Calculated properties

Mo2WCo5Ni4 (space group Pmm2), at 4 GPa by r²SCAN -> a 3.521 Å, length of lattice vector b 3.627 Å, c lattice constant 10.59 Å, density ρ 11.12 g/cm3, mean NN distance 2.477 Å, minimum distance from Ni to its nearest neighbors 2.477 Å
Hf5AlC2 (space group P-6m2, No. 187) by r²SCAN -> a 3.248 Å, c lattice constant 15.00 Å, density ρ 11.44 g/cm3, mean NN distance 2.468 Å
MgMn2Cl6 (space group C2/m) by r2SCAN+rVV10 (remark: not the ground state) -> a 15.71 Å, length of lattice vector b 3.653 Å, c lattice constant 7.191 Å, density ρ 2.853 g/cm3, mean NN distance 2.515 Å, angle β between the conventional lattice vectors a and c 101.9 °
Mn2Ir2Co2GaSi (space group P-4m2), -0.75% biaxial strain in the (001) plane by GGA-PBEsol -> a 4.074 Å, c lattice constant 5.917 Å, density ρ 12.01 g/cm3, mean NN distance 2.497 Å, minimum distance from Mn to its nearest neighbors 2.476 Å, longest Mn bond length in the first coordination shell 2.560 Å
PdO2F5 (space group P1, No. 1) by r2SCAN+D3(BJ) -> a 3.978 Å, length of lattice vector b 4.772 Å, c lattice constant 6.180 Å, density ρ 3.959 g/cm3, mean NN distance 1.730 Å, minimum distance from F to its nearest neighbors 1.898 Å
Mn3Fe4HgO12 (space group C2/m, No. 12) by PBE+U -> a 10.68 Å, length of lattice vector b 7.476 Å, c lattice constant 7.534 Å, angle β between the conventional lattice vectors a and c 134.8 °
NdS3 (space group Cmcm), at 2 GPa by rev-vdW-DF2 -> a 3.725 Å, length of lattice vector b 22.77 Å, c lattice constant 3.724 Å, density ρ 5.055 g/cm3, mean NN distance 2.697 Å, minimum distance from Nd to its nearest neighbors 2.760 Å
YTaN2 (space group P63/mmc) by r²SCAN -> a 3.175 Å, c lattice constant 11.07 Å, density ρ 10.23 g/cm3, mean NN distance 2.272 Å